First-principles data

Crystal, Space group, System, Method, Remark, Result
homogeneous gas-phase protolytic reaction between SiClI3 and HI producing SiI4 and HCl, -, -, PW6B95-D3(BJ)//ωB97X-D3(BJ), -, ΔH_rxn at 298 K 9.7 kJ/mol
diffusion of the pair of substitutional Ru and a vacancy on Ti sites along the (011) twin boundary in C54 TiSi2, -, with a the shortest axis and c the longest, RPBE, not checked against measurements; a path might leave an antisite behind, "migration barrier along [100] 4.09 eV; migration barrier along the easiest direction, referenced to bulk -0.11 eV; migration barrier in the easiest direction minus the bulk's, plus the segregation energy -0.42 eV"
α-Al2O3, -, "chlorine–fluorine defect pair (Cl(O)–F(O)), charge +1, spin 1/2, about C1 symmetry, nucleus: O with 4 Al at 1.83 to 2.04 Å, 2.04 Å from the atom with the most spin", DD-PBE0 on HSE06 geometries, this charge is never the stable one, isotropic hyperfine interaction with the oxygen-17 nucleus -131 MHz; A_dip(¹⁷O) (A∥ = A_iso + 2A_dip) -10.9 MHz; ¹⁷O quadrupole coupling constant 3.10 MHz; Voronoi spin population of the atom 0.087 electrons
zinc blende GaP, -, "oxygen–hydrogen defect pair (O(P)–H(i)), charge +1, spin 1/2, about Cs symmetry, nucleus: H with 1 O at 0.99 Å, part of the defect, 2.19 Å from the atom with the most spin", HSE06, this charge is never the stable one, ¹H principal hyperfine coupling constant (smallest in magnitude) 29.7 MHz; ¹H A-tensor principal component of second-largest magnitude -38.2 MHz; ¹H HFC Azz (principal value of largest magnitude) -38.8 MHz
"Ge(100)-(2×1) with every dimer capped by one OH and one H, the OH groups aligned on one side of the row", -, "reacted C2H4 (inserted into a surface Ge-Ge bond), coverage 0.78 per nm²", r²SCAN on r²SCAN+rVV10 geometries, other products may be lower, "vacuum level (VL) shift due to the adsorbate, referenced to the adsorbate-free surface -0.27 eV"
gaseous Au(PF3), -, name: (trifluorophosphine)gold, binary-encounter-Bethe (BEB) theory on G0W0 levels//ωB97X-D3(BJ), not checked against measurements, total ionisation cross section σ_ion for 50 eV electrons 11.3 Å²; total ionisation cross section σ_ion for 70 eV electrons 12.3 Å²; total ionisation cross section σ_ion for 100 eV electrons 12.5 Å²; total ionisation cross section σ_ion for 200 eV electrons 10.7 Å²; total ionisation cross section σ_ion for 500 eV electrons 6.76 Å²; total ionisation cross section σ_ion for 1000 eV electrons 4.23 Å²
atomic Cl adsorbed on Ni/Si-terminated NiSi(111) precovered with 1.9 Me-amd per nm², -, "1.54 nm² cell, Me-amd: N,N'-dimethylacetamidinate", optB88-vdW//rev-vdW-DF2, "the same calculation in rev-vdW-DF2 missed its lab check on clean surfaces; the layer rearranges into a higher form than its reference, and a lower one may exist; the search may have missed a lower arrangement of the layer; the clean surface's cell may differ in width", change in E_ads with respect to the pristine surface (positive = less strongly bound) 0.13 eV
NbCl5 + CH3CH2OH → Nb(CH3CH2O)Cl4 + HCl protolysis transition state in the gas phase, -, singlet path, ωB97X-D3(BJ), -, absolute frequency of the imaginary mode 793 cm⁻¹; q_Hirshfeld (first reactant fragment) -0.04 e
clean Ni(111) slab, -, "etch step HBr(g) → Br (on 3 Ni) + H (on 3 Ni) (HBr breaking its H-Br bond), 0.83 nm² cell", RPBE//r²SCAN+rVV10, not checked against measurements, "energy of reaction, separated reactants to product -1.40 eV"
rhombohedral LaAlO3, R-3c, "vanadium (V, which isn't a vacancy) on Al's site, net spin 2 μB at charge 0 and 3 μB at charge -1", r²SCAN, "the carrier changes its orbital on the way; from an extrapolated curve; such barriers missed their lab check, and real ones can be far lower", "classical barrier to electron trapping by the defect in charge state 0, from configuration-coordinate curves 0.00 eV; classical activation energy for hole capture at charge -1, from the CC diagram 1.98 eV"
second reaction intermediate (IM2) in the aqueous-phase Mo–O scission of the MoO3 model cluster MoO2(OH)-OMoO2OH by H3PO4, -, "2 further explicit waters, etchant at 1 mol/L, a path on which the metal first binds the new group; at this point: with the bond whole and a new group other than water on the metal", ωB97M-V/SMD//B3LYP-D4, -, Mo-O Wiberg bond order (bond to the leaving group) 0.37; charge of the central Mo in Knizia's intrinsic atomic orbital scheme 1.90 e; IAO partial charge of the leaving oxygen atom -0.80 e
wet-etch step in which HF and H3O⁺ in water jointly break the Ge-O bond of the GeO cluster model Ge(OH)-OGeOH, -, "3 further explicit waters, etchant at 1 mol/L, its parts already together, associative path", ωB97M-V/SMD//B3LYP-D4, this method missed its lab check, gas-phase electronic energy component of the Gibbs free energy of activation at 25 °C 49.1 kJ/mol; implicit-solvent correction to the activation free energy at 25 °C -22.0 kJ/mol; zero-point energy contribution to the Gibbs free energy of activation at 25 °C -3.1 kJ/mol; thermal enthalpy term in the activation free energy at 25 °C 2.3 kJ/mol; −TΔS‡ at 25 °C -4.3 kJ/mol
shorted capacitor of wurtzite Al0.67Sc0.33N (0001) on Ti-ended TiN(111) and under W(110), -, "8 cation planes thick, ordered alloy with zigzag chains of the rarer cation, rock-salt TiN and bcc W strained to fit the film, abrupt single-domain model, at the bottom electrode", LDA on r²SCAN+rVV10 geometries, the same calculation in r2SCAN+rVV10 missed its lab check; the bottom electrode is strained by up to 5.6%; includes any change in the interface's bonding, change in electron Schottky barrier height on polarization reversal (P away from minus toward the electrode) -0.96 eV
the reactant complex of the gas-phase ligand exchange Rh(EtCp)(CO)2 + Al(CH3)3 → Rh(CH3)(CO)2 + Al(EtCp)(CH3)2, -, singlet, r²SCAN-D4//ωB97X-D3(BJ), not checked against measurements, H − H(separated reactants) at 298 K -54.5 kJ/mol
Mg-substituted polar orthorhombic HfO2 with Mg on 3.12% of cation sites and 1.56% of the O sites vacant to compensate it, -, "(001) film at +2% biaxial strain, one quasi-random Hf31MgO63 cell, uniform polarization reversal with the polar and spacer layers swapping roles", r²SCAN+rVV10, -, VTS per cation 34.17 Å^3; calculated energy gap (at the transition state) 4.3 eV
"gallium zinc oxide (amorphous, 1 Ga per 5 Zn)", -, "Ga atom (bonded to 4 O; 2.79 Å from the defect) at an O vacancy holding two H (charge 0; as two H on metals; the missing O was bonded to 2 Ga and 1 Zn; nearest metals Ga at 1.8 Å, Zn at 2.0 Å, Ga at 2.8 Å, Zn at 3.2 Å and Zn at 3.3 Å)", LAK on r²SCAN geometries, such values missed their lab check; a learned potential made the glass; includes a lasting rearrangement of the glass, gallium-71 quadrupolar coupling C_Q 21.6 MHz
ZnTe, F-43m, "interstitial H, charge -1", r²SCAN, "rough, as an atom is too loosely held to be harmonic", on-site IFC of H (softest axis) 1.7 eV/Å²; H self-force constant in the principal direction of intermediate stiffness 4.7 eV/Å²; on-site IFC of H (stiffest axis) 7.1 eV/Å²
isolated Mg adatom on the bare GaAs(110) surface, -, -, transition-state theory on PBEsol with r²SCAN+rVV10's prefactor, the same calculation in r2SCAN+rVV10 missed its lab check on barriers, per-path rate constant for hopping in the direction with the second-lowest barrier at 25 °C 6.7e-07 s⁻¹; per-path rate constant for hopping in the direction with the second-lowest barrier at 100 °C 0.0042 s⁻¹; per-path rate constant for hopping in the direction with the second-lowest barrier at 250 °C 89 s⁻¹; per-path rate constant for hopping in the direction with the second-lowest barrier at 400 °C 22000 s⁻¹
"SrTiO3 (perovskite, 8 f.u. cell, 2 Pb in place of Sr)", -, "one quasi-random cell, stress-free, space group Pm, pseudocubic axes a ≤ b ≤ c, single domain at 0 K and fixed strain", LDA, "the same calculation in r2SCAN+rVV10 missed its lab check; a very soft mode makes the permittivity uncertain along one axis; the cell is polar, so this may be a frozen ferroelectric's response; omits the quantum motion that keeps real SrTiO3 non-polar", mean static relative permittivity 408; static dielectric constant along a 840; static dielectric constant along b 240; static dielectric constant along c 147
"fluorinated m-ZrO2(-111), F areal density 18.0 × 10¹⁴ cm⁻²", -, "reaction ZrI4* → Zr vacancy + ZrI4(g) at a top Zr atom (originally bonded to 6 F; already out on the surface, 6.4 Å from its lattice site), in a rebuilt form of the surface, 1.33 nm² cell", RPBE//r²SCAN+rVV10, "not checked against measurements; a state may be metastable; includes a rearrangement of the surface; the surface has many rebuilt forms, and lower ones may exist; the surface is metastable, as it has a lower form", energy to desorb the etch product -0.05 eV
reaction Me-amd* → CH3NC(CH3)NCH2* + H* on η2-CuAl(001), -, "Me-amd: N,N'-dimethylacetamidinate", non-spin-polarized r²SCAN+rVV10//rev-vdW-DF2, the same calculation in rev-vdW-DF2 missed its lab check; these minima needn't be the lowest, forward reaction barrier relative to the local minimum directly before the TS 1.768 eV; reverse Ea from the product-side minimum next to the TS 0.888 eV
ZnInGaO4, R3m, "Zr on Ga's site, ordered model, charge +1, no free-carrier scattering, 1e20 defects/cm³", HSE06 (partly with r²SCAN force constants) + T-matrix and Boltzmann transport, "the same calculation in r2SCAN missed its lab check on dopants that give free carriers; the defect's scattering is probably a little low; the real, disordered material conducts heat much less well", ⟨τph-def⁻¹⟩ at 0.5 THz (IFC perturbation only) 0.0043 ns⁻¹
CH3O* dissociation to HCHO* + H* on the Ti5Si3(0001) surface exposing both Si and Ti, -, -, rev-vdW-DF2, not checked against measurements; the program warned about an electronic state, "energy change of the surface reaction, each species adsorbed on its own -0.69 eV"
amorphous In-Zn oxide (In:Zn = 1:2), -, "Zn atom (bonded to 4 O; 3.11 Å from the defect) at interstitial H (charge -1; as H on metal; nearest metals In at 1.9 Å, In at 2.0 Å, Zn at 2.8 Å, In at 2.9 Å and Zn at 3.1 Å)", LAK on r²SCAN geometries, such values missed their lab check; a learned potential made the glass; usually not the lowest form at this charge, C_Q(⁶⁷Zn) 20.9 MHz